Simulation summary

The reaction Si-C + HBr → Si-Br + H-C of one molecule with one Si-C bond in amorphous SiC:H with a hydrogen content of 42 at.% (simulation cell Si₄₀C₄₄H₆₀) (at one 1.9 Å bond picked for a low transition state, with the attacked Si bonded to 4 C, and the leaving C to 4 Si at angles of 84°, 104° and 136° to the bond, at the transition state) was studied in r2SCAN+rVV10 (remark: the glass is a bond-switching model; the highest of 2 saddles), where its distance from the attacked Si to the leaving C equals 2.76 Å, its distance from the attacked Si to the molecule's Br equals 2.98 Å, its distance from the molecule's Br to the transferred H equals 2.33 Å and its distance from the leaving C to the transferred H equals 1.11 Å.
Within G0W0@ωB97X-D3(BJ)//ωB97X-D3(BJ), gaseous Zr(OH)3 (name: trihydroxozirconium) (remark: not checked against measurements) is found to have a binding energy of occupied level 1 (counted from the highest, with levels of like energy grouped) of 6.4 eV, a binding energy of occupied level 2 (counted from the highest, with levels of like energy grouped) of 11.4 eV, a binding energy of occupied level 3 (counted from the highest, with levels of like energy grouped) of 12.0 eV, a binding energy of occupied level 4 (counted from the highest, with levels of like energy grouped) of 16.3 eV, a binding energy of occupied level 5 (counted from the highest, with levels of like energy grouped) of 17.0 eV and a binding energy of occupied level 6 (counted from the highest, with levels of like energy grouped) of 29.6 eV.
Vacancy-assisted W migration in zirconium disilicide in Cmcm (replacing Zr, paired with a vacancy on the Zr sublattice, axis lengths c < a < b) was studied in r2SCAN, where its Bader charge of W (at the transition state) equals 0.07 e, its magnetic moment of W (at the transition state) equals 0 μB, its relaxation volume (at the transition state) equals 0.3 Å³ and its shortest W-Si distance (at the transition state) equals 2.38 Å.
the reaction Al(hfac)I2* → Al(hfac)I* + I* on Al/Cu-terminated θ-CuAl2(101) (hfac: hexafluoroacetylacetonate) was studied in harmonic transition-state theory on RPBE//rev-vdW-DF2, where its log10 of the backward rate constant in s⁻¹ (300 °C, per site at unit coverages) equals 5.4 and its log10 of the reaction probability per collision from the gas (300 °C) equals -8.3.